Calculated properties

gas-phase dissociation P(OEt)3 → P(OEt)2 + OEt by ωB97M-V//ωB97X-D3(BJ) (remark: not checked against measurements; a structure keeps a stray imaginary mode) -> bond dissociation energy D_0 3.93 eV
gas-phase dissociation Sn(SMe)4 → Sn(SMe)3 + SMe by PBE0-D3(BJ)//ωB97X-D3(BJ) (remark: not checked against measurements) -> bond dissociation energy D_0 2.72 eV